Simulation summary

CaMg7SeSTe6 [Pm] | DFT (PBEsol) (remark: doubtful: the cell and its end members may not have kept one structure) | energy of mixing from Mg8SeSTe6 and Ca8SeSTe6 in the Pm structure: 24.89 meV/atom